- PIO4 (C2/c): DFT (r2SCAN) calculated minimum vertical gap between the valence and conduction bands 3.10 eV, calculated band gap with SOC 3.03 eV